Computed values

rubidium hexafluoroantimonate (R-3, no. 148) by HSE06 → calculated smallest direct gap 7.77 eV
ZrOTe (P4/nmm, no. 129) by HSE06 → calculated smallest direct gap 1.50 eV, calculated SOC-corrected band gap 1.02 eV
SiAs4Se8 (P-4) by HSE06 → calculated smallest direct gap 2.03 eV
matlockite-type barium fluorochloride by HSE06 → calculated smallest direct gap 6.83 eV
ZrVO4 (P2/c) by HSE06 → calculated smallest direct gap 3.00 eV, D_calc 5.55 g cm⁻³, formation energy ΔEcp relative to the most competing phases 15 meV per atom
chalcopyrite MgSnAs2 (I-42d, no. 122) by HSEsol → calculated smallest direct gap 1.28 eV, D_calc 4.50 g cm⁻³, formation energy ΔEcp relative to the most competing phases -25 meV per atom
copper zirconium selenide Cu4ZrSe4 (P-43m, no. 215) by HSE06 → calculated smallest direct gap 2.54 eV, calculated SOC-corrected band gap 2.44 eV
wurtz-kesterite copper zinc silicon sulfide by HSE06 → calculated smallest direct gap 3.05 eV, D_calc 3.94 g cm⁻³, formation energy ΔEcp relative to the most competing phases -27 meV per atom [lab value: Cu2ZnSiS4 (orthorhombic, Pmn21): density 3.94 g/cm³; Cu2ZnSiS4 (wurtz-stannite, Pmn21): smallest direct gap 3.39 eV (single crystal, E perpendicular to c, extrapolated to 0 K, piezoreflectance)]
gamma-lithium iron(III) oxide by r2SCAN → calculated smallest direct gap 1.60 eV
stannite-type silver zinc tin sulfide by r2SCAN+rVV10 → calculated smallest direct gap 0.65 eV
Na2S4O6·2H2O (C2, no. 5) by HSE06 → calculated smallest direct gap 4.94 eV
barium tantalum oxide Ba2Ta2O7 (Cmcm, no. 63) by HSE06 → calculated smallest direct gap 4.42 eV, calculated SOC-corrected band gap 4.35 eV
ordered ZnSe0.25S0.75 (I-42m, no. 121) by HSE06 → calculated smallest direct gap 3.09 eV
lithium iron oxide Li5Fe7O12 (P2/m, no. 10) by r2SCAN+U → calculated smallest direct gap 0.74 eV
ZrSn2O6 (P-31m) by HSE06 → calculated smallest direct gap 5.02 eV
magnesium zirconate (R-3, no. 148) by HSE06 → calculated smallest direct gap 6.34 eV, D_calc 4.70 g cm⁻³, formation energy ΔEcp relative to the most competing phases 65 meV per atom